HfFe$_{6}$Ge$_{6}$ in P6/mmm, no. 191 by r²SCAN => d ln M/d ln V 0.84, incompressibility K 144 GPa
Zr$_{3}$PtGa$_{3}$ in C2/m, no. 12 by r²SCAN => V/N 18.6 Å³/atom
CsBaAs in Pnma, no. 62 by r²SCAN+rVV10 => 5p-projected electron count per Cs site in the occupied bands 6.0, Cs 5p-band center vs. VBM (occupied states) -9.61 eV, 5p-projected electron count per Ba site in the occupied bands 6.0, Ba 5p-band center vs. VBM (occupied states) -13.20 eV, 4s-projected electron count per As site in the occupied bands 1.8, As 4s-band center vs. VBM (occupied states) -8.51 eV
MoFe$_{4}$Cu in F$\bar{4}$3m, no. 216 by r²SCAN => main component V$_{zz}$ of the EFG tensor at Mo 0.00 ×10²¹ V/m², main component V$_{zz}$ of the EFG tensor at Fe -8.55 ×10²¹ V/m², η of the EFG at Fe 0.00, main component V$_{zz}$ of the EFG tensor at Cu 0.00 ×10²¹ V/m²
La$_{2}$YHfP$_{4}$ in P2/m, no. 10 by r²SCAN => calculated E$_{g}$ (with SOC) 0.00 eV
Ca$_{3}$Mg$_{7}$In$_{4}$ in C2/m, no. 12 by r²SCAN => interband contribution to ε$_{2}$ at 3 eV 9.5, interband contribution to ε$_{2}$ at 5 eV 3.1
Ba$_{3}$Sc$_{2}$O$_{5}$Se in P4/mmm, no. 123 by HSE => calculated electronic band gap 3.44 eV
Y$_{5}$MgSe$_{6}$ in C2/m, no. 12 by r²SCAN => ε$_{1}$ at 633 nm -5.0, imaginary dielectric function ε$_{2}$(633 nm) 2.9
Suzuki-type Li$_{6}$VCl$_{8}$ by r²SCAN+U => electron band mass 2.60 mₑ
ordered In$_{0.5}$Ga$_{0.5}$S in I4/mcm, no. 140 by r²SCAN => m$_{e}$* (DOS) 0.33 mₑ, effective density of states in the conduction band at 300 K 4.7e+18 cm⁻³, splitting between the lowest and second-lowest conduction bands 2.90 eV, m$_{h}$* 0.53 mₑ, hole DOS mass m$_{dh}$ 1.1 mₑ, effective DOS N$_{v}$ (T = 300 K) 2.8e+19 cm⁻³
VGe in P2$_{1}$3, no. 198 by r²SCAN => ε$_{1}$ at 633 nm 5.7, imaginary dielectric function ε$_{2}$(633 nm) 18
Ag$_{2}$W$_{2}$O$_{7}$ in C2/m, no. 12 by HSE => calculated electronic band gap 3.22 eV
Y$_{2}$Ga$_{2}$Te in R$\bar{3}$m, no. 166 by r²SCAN => interband contribution to ε$_{2}$ at 0.5 eV 15, interband contribution to ε$_{2}$ at 0.75 eV 19, interband contribution to ε$_{2}$ at 1 eV 13, interband contribution to ε$_{2}$ at 1.25 eV 13, interband contribution to ε$_{2}$ at 1.5 eV 15, interband contribution to ε$_{2}$ at 2 eV 18
Ag$_{2}$ZnSiTe$_{4}$ in I$\bar{4}$, no. 82 by r²SCAN+rVV10 => m$_{e}$* (DOS) 0.14 mₑ, effective density of states in the conduction band at 300 K 1.2e+18 cm⁻³, splitting between the lowest and second-lowest conduction bands 0.73 eV, m$_{h}$* 0.48 mₑ, hole DOS mass m$_{dh}$ 0.54 mₑ, effective DOS N$_{v}$ (T = 300 K) 1e+19 cm⁻³
In$_{2}$Ta$_{2}$NbSe$_{6}$ in R32, no. 155 by r²SCAN => ε$_{1}$ at 633 nm 9.8, imaginary dielectric function ε$_{2}$(633 nm) 6.2
ordered ZnTe$_{0.5}$Se$_{0.5}$ in R3m, no. 160 by HSE => calculated minimum vertical gap between the valence and conduction bands 1.55 eV, calculated E$_{g}$ (with SOC) 1.26 eV, calculated direct gap E$_{g}$,dir with spin-orbit coupling included 1.26 eV; vs lab value: ZnTe0.5Se0.5 (alloy, F-43m): band gap = 2.3 eV
MgCuSi2As4 in I-4 by r²SCAN => worst-axis resistivity scaling figure of merit ρ$_{0}$ × λ 24.2 ×10⁻¹⁶ Ω m²
Rh$_{2}$PdZn$_{4}$ in I4/mmm, no. 139 by r²SCAN => interband contribution to ε$_{2}$ at 0.5 eV 28, interband contribution to ε$_{2}$ at 0.75 eV 28, interband contribution to ε$_{2}$ at 1 eV 30, interband contribution to ε$_{2}$ at 1.25 eV 28, interband contribution to ε$_{2}$ at 1.5 eV 27, interband contribution to ε$_{2}$ at 2 eV 20
KHgAlBr$_{4}$ in Imma, no. 74 by r²SCAN+rVV10 => average Bader volume of K 23.6 Å3, average Bader volume of Hg 44.6 Å3, average Bader volume of Al 5.4 Å3, average Bader volume of Br 42.4 Å3
Sr$_{4}$GaTaO$_{8}$ in Cmmm, no. 65 by r²SCAN => modulus of rigidity (G) 72.5 GPa, elastic modulus (E) 184 GPa, ν 0.27, mass per unit volume 6.21 g/cc, incompressibility K 133 GPa, universal anisotropy index A^U 0.03
Y$_{4}$Mg$_{3}$Ag in P4/mmm, no. 123 by r²SCAN => V/N 26.7 Å³/atom
Li$_{3}$CeY$_{2}$Se$_{6}$ in C2/m, no. 12 by r²SCAN => electron band mass 0.63 mₑ
Nb$_{2}$V$_{4}$Sn$_{3}$C$_{3}$ in C2/c, no. 15 by r²SCAN => N(E$_{F}$) with SOC 0.52 per eV per atom
Rb$_{4}$Ce$_{3}$NpS$_{8}$ in R$\bar{3}$m, no. 166 by r²SCAN+rVV10 => electron mass m* in the basal (ab) plane 0.86 mₑ, m$_{e}$*[001] 0.88 mₑ